Calculated properties

We ran PBEsol on r²SCAN+rVV10 geometries on a free-standing (100) slab of polar orthorhombic (Pca21) Hf0.5Zr0.5O2 with 6 cation layers (P along c, Hf and Zr in alternate planes, 1×2 periodicity, bare slab, doping 2 Sc_Hf and 1 V_O per 51 Å², dopant sites in the second cation plane from the face with the lower vacuum level before doping) (remark: the same calculation in r2SCAN+rVV10 missed its lab check; the doped film is only metastable; the doped film is only metastable with the dopants in the middle; includes a rearrangement of a face with the dopants in the middle) and found that its E_seg relative to the middle of the film (negative means favorable) is -0.091 eV per Sc. We ran PBEsol on r²SCAN+rVV10 geometries on a free-standing (0001) film of 7 cation layers cut from wurtzite (P63mc) AlN (2×2 cell, with 3 × (OH⁻ added on the positive face and H⁺ added on the negative face), doped with 1 Sc for Al per 33 Å² cell, dopants in the outermost cation layer at the polarization's negative face) (remark: the same calculation in r2SCAN+rVV10 missed its lab check) and found that its E_seg relative to the middle of the film (negative means favorable) is 0.107 eV per Sc.